Computed values

diamond cubic Si (space group Fd-3m), Ge on Si's site next to interstitial Fe, charge +1, spin 3/2, about Cs symmetry, nucleus: Si with 3 Si at 2.35 Å and 1 Ge at 2.39 Å, 4.62 Å from the atom with the most spin by r2SCAN on HSE06 geometries (remark: the isotropic part lacks core polarization) → isotropic hyperfine interaction with the ²⁹Si nucleus -3.53 MHz, ²⁹Si anisotropic hyperfine parameter b (with A∥ = a + 2b) -0.47 MHz